Simulation summary

Compound, Symmetry, Method, Interband ε2 (3 eV), Interband ε2 (5 eV)
La3GaO, Pm-3m, r2SCAN+rVV10, 6.6, 7.5